{"formula": "SrVO3", "sg": "P21/m", "xc": "DFT (PBEsol)", "Debye temperature from elastic constants [K]": 416.8}
{"formula": "Zr2WAl", "sg": "P4/mmm", "xc": "DFT (PBEsol)", "Debye temperature from elastic constants [K]": 329.6}
{"formula": "Pt3Cu5", "sg": "Cmmm", "xc": "DFT (PBEsol)", "Debye temperature from elastic constants [K]": 303.0}
{"formula": "ZrCo5", "sg": "Cmmm", "xc": "DFT (r2SCAN)", "remark": "doubtful", "Debye temperature from elastic constants [K]": 415.5}
{"formula": "SnSi7C2", "sg": "Cm", "xc": "MACE-MPA-0 (machine-learned potential)", "Debye temperature from elastic constants [K]": 454.9}
{"formula": "4H-silicon carbide", "sg": "P63mc", "experimental value": "Debye temperature = 1300 K (4H, 300 K)", "xc": "DFT (LDA)", "Debye temperature from elastic constants [K]": 1164}
{"formula": "Al2Se3", "sg": "I41md", "xc": "DFT (PBEsol)", "Debye temperature from elastic constants [K]": 226.6}
{"formula": "Ga4AlB3P8", "sg": "Pmm2", "xc": "PET-OMat-S (machine-learned potential)", "Debye temperature from elastic constants [K]": 542.2}